Computed values

Formula  Case  Theory  Remark  a_iso(²⁷Al) [MHz]  ²⁷Al anisotropic hyperfine constant b (A∥ = a + 2b) [MHz]
wurtzite aluminum nitride  complex of a Hf-for-Al substitution and a Sc-for-Al substitution, charge 0, spin 1/2, about C1 symmetry, nucleus: Al with 4 N at 1.88 to 1.89 Å, 5.32 Å from the atom with the most spin  PBEsol on HSE06 geometries  the isotropic part lacks core polarization  22.5  0.79